{"compound": "MgLaAg2Zn2", "space_group": "#164", "method": "DFT-PBEsol", "lowest optical-branch frequency at the BZ center (negative for an imaginary mode) [1/cm]": 56.88}